Compound, Case, Functional, Remark, log10 k_des(200 °C) in s⁻¹, log10 k_des(300 °C) in s⁻¹, log10 k_des(400 °C) in s⁻¹
AlF2I on Al/Rh-terminated RhAl(110), -, detailed balance with unit sticking on r2SCAN+rVV10//rev-vdW-DF2, "the same calculation in rev-vdW-DF2 missed its lab check on binding energies; a pose with a barely broken bond is lower; some starts fell apart, so it may be short-lived", -6.0, -1.9, 0.9
TaF3 adsorbed on the (110) facet of Al3Ta with Al as the terminating layer, -, detailed balance with unit sticking on rev-vdW-DF2, this method missed its lab check on binding energies, -17.4, -11.3, -7.1
Ru(Me-amd)2(CO)2 adsorbed on Ru(10-11), "Me-amd: N,N'-dimethylacetamidinate", detailed balance with unit sticking on r2SCAN+rVV10//rev-vdW-DF2, "the same calculation in rev-vdW-DF2 missed its lab check on binding energies; some starts fell apart, so it may be short-lived", -40.8, -29.3, -21.2
"H2O(ads) on HfSi(210) (Si-term., b < c < a)", -, detailed balance with unit sticking on RPBE//rev-vdW-DF2, the same calculation in rev-vdW-DF2 missed its lab check on binding energies, 9.7, 10.6, 11.2
TaF4 adsorbed on N-terminated ε-TaN(10-11), -, detailed balance with unit sticking on r2SCAN+rVV10//rev-vdW-DF2, the same calculation in rev-vdW-DF2 missed its lab check on binding energies, -32.7, -23.8, -17.6
AlBr2I on the γ-TiAl(110) surface terminated by Al, -, detailed balance with unit sticking on rev-vdW-DF2, this method missed its lab check on binding energies, -5.2, -1.3, 1.4
CoH(PF3)4 on Co/Si-terminated CoSi(100), -, detailed balance with unit sticking on r2SCAN+rVV10//rev-vdW-DF2, the same calculation in rev-vdW-DF2 missed its lab check on binding energies; the slab's lower magnetic state isn't used, 8.9, 10.4, 11.4
"Ir(acac)(CO)2 surface species (acac = 2,4-pentanedionate) on (111)-oriented Ir", acac: acetylacetonate, detailed balance with unit sticking on r2SCAN+rVV10//rev-vdW-DF2, the same calculation in rev-vdW-DF2 missed its lab check on binding energies, -19.0, -12.5, -7.9
MoH2Cp2 adsorbed on Mo/N-terminated β-Mo2N(001), -, detailed balance with unit sticking on RPBE//rev-vdW-DF2, the same calculation in rev-vdW-DF2 missed its lab check on binding energies, 3.7, 6.3, 8.0
CH3C(CH2)NH2 adsorbed on Cu(111), -, detailed balance with unit sticking on rev-vdW-DF2, this method missed its lab check on binding energies, 8.1, 9.5, 10.5
WI3 adsorbate on W(110), -, detailed balance with unit sticking on optB88-vdW//rev-vdW-DF2, "the same calculation in rev-vdW-DF2 missed its lab check on binding energies; a bond is so stretched that an adsorbate may be little more than its pieces; some starts fell apart, so it may be short-lived", -57.1, -43.9, -34.7
HF adsorbate on Mo(321), -, detailed balance with unit sticking on r2SCAN+rVV10//rev-vdW-DF2, the same calculation in rev-vdW-DF2 missed its lab check on binding energies, 7.6, 8.8, 9.6
HF adsorbate on Co(0001), -, detailed balance with unit sticking on optB88-vdW//rev-vdW-DF2, the same calculation in rev-vdW-DF2 missed its lab check on binding energies, 11.6, 11.9, 12.0
SiBr2 adsorbed on the (110) facet of Mo5Si3 with Si as the terminating layer, -, detailed balance with unit sticking on RPBE//rev-vdW-DF2, the same calculation in rev-vdW-DF2 missed its lab check on binding energies, -1.2, 2.0, 4.2
TiBr4 adsorbate on (021)-oriented C49 TiSi2 terminated by its Si plane (lattice constants a < c < b), -, detailed balance with unit sticking on r2SCAN+rVV10//rev-vdW-DF2, "the same calculation in rev-vdW-DF2 missed its lab check on binding energies; some starts fell apart, so it may be short-lived", 11.5, 12.3, 12.8
CH2CCH2 adsorbed on the (100) facet of RuAl with Al as the terminating layer, -, detailed balance with unit sticking on RPBE//rev-vdW-DF2, the same calculation in rev-vdW-DF2 missed its lab check on binding energies, 5.9, 7.9, 9.3
"WOF(ads) on Si-terminated WSi2(112), tetragonal phase", -, detailed balance with unit sticking on r2SCAN+rVV10//rev-vdW-DF2, the same calculation in rev-vdW-DF2 missed its lab check on binding energies, -45.6, -34.4, -26.6
Al3Sc(111) slab with Al/Sc termination carrying adsorbed Al(acac)I2, acac: acetylacetonate, detailed balance with unit sticking on optB88-vdW//rev-vdW-DF2, the same calculation in rev-vdW-DF2 missed its lab check on binding energies, -6.3, -1.8, 1.3
NO adsorbed on the (111) facet of CoSi2 with Si as the terminating layer, -, detailed balance with unit sticking on rev-vdW-DF2, this method missed its lab check on binding energies, -0.9, 2.2, 4.4
CH3CH2CH3 adsorbed on the (110) facet of Al3Ti with Al as the terminating layer, -, detailed balance with unit sticking on optB88-vdW//rev-vdW-DF2, the same calculation in rev-vdW-DF2 missed its lab check on binding energies, 11.7, 12.2, 12.4
SiH3I adsorbed on the (111) facet of NiSi2 with Si as the terminating layer, -, detailed balance with unit sticking on rev-vdW-DF2, this method missed its lab check on binding energies, 12.0, 12.5, 12.9
SiF3N(CH3)2 on Ni/Si-terminated NiSi(111), -, detailed balance with unit sticking on rev-vdW-DF2, this method missed its lab check on binding energies, 11.8, 12.8, 13.5
N(CH3)3 adsorbate on the aluminum-terminated (001) face of θ-CuAl2, -, detailed balance with unit sticking on r2SCAN+rVV10//rev-vdW-DF2, the same calculation in rev-vdW-DF2 missed its lab check on binding energies, 6.4, 8.1, 9.3
"HN(CH3)2 on MnP-type RhSi(011), Si-terminated, in the b < a < c axis setting", -, detailed balance with unit sticking on rev-vdW-DF2, this method missed its lab check on binding energies, 1.0, 3.7, 5.6
RuCp2 adsorbed on Ru/Si-terminated CsCl-type RuSi(110), -, detailed balance with unit sticking on optB88-vdW//rev-vdW-DF2, the same calculation in rev-vdW-DF2 missed its lab check on binding energies, 9.7, 10.7, 11.4
SiCl2I2 adsorbed on the (110) facet of Mo3Si with Si as the terminating layer, -, detailed balance with unit sticking on optB88-vdW//rev-vdW-DF2, the same calculation in rev-vdW-DF2 missed its lab check on binding energies, -4.9, -1.0, 1.6
N2H4 on Hf/N-terminated HfN(100), -, detailed balance with unit sticking on rev-vdW-DF2, this method missed its lab check on binding energies; the program warned about an electronic state, 2.5, 5.0, 6.8
"CH3(ads) on Si-terminated MoSi2(112), tetragonal phase", -, detailed balance with unit sticking on RPBE//rev-vdW-DF2, the same calculation in rev-vdW-DF2 missed its lab check on binding energies, -8.9, -4.6, -1.5
SiHF3 on Si/Ti-terminated Ti5Si3(0001), -, detailed balance with unit sticking on rev-vdW-DF2, this method missed its lab check on binding energies; the program warned about an electronic state, -2.6, 0.8, 3.1
CH3CH2CH2CH3 adsorbed on the (10-12) facet of NbSi2 with Si as the terminating layer, -, detailed balance with unit sticking on rev-vdW-DF2, this method missed its lab check on binding energies, 11.6, 12.2, 12.5
AlH3 adsorbate on Rh(111), -, detailed balance with unit sticking on RPBE//rev-vdW-DF2, the same calculation in rev-vdW-DF2 missed its lab check on binding energies, -16.3, -10.7, -6.8
"TiCl3(ads) on TiSi(210) (Si-term., b < c < a)", -, detailed balance with unit sticking on rev-vdW-DF2, this method missed its lab check on binding energies, -15.2, -9.4, -5.4